an As vacancy near the interface of Al2O3 on cation-terminated In0.5Ga0.5As(001), 2.0 Å into the In0.5Ga0.5As from interface 1, the upper cation-terminated (001) face of In0.5Ga0.5As against Al2O3, at a site bonded to 2 Ga + 2 In by HSE06 (remark: one site in one model; this method missed its lab check) -> isotropic 115In hyperfine splitting constant of the atom bearing the most spin density, in the +2 charge state 2938.9 MHz
arsenic vacancy (V_As) close to the interface of indium-terminated InAs(001) with HfO2, 5.0 Å into the InAs from interface 1, the upper cation-terminated (001) face of InAs against HfO2, at a site bonded to 4 In by HSE06 (remark: one site in one model; this method missed its lab check) -> isotropic 115In hyperfine splitting constant of the atom bearing the most spin density, in the +2 charge state 2205.8 MHz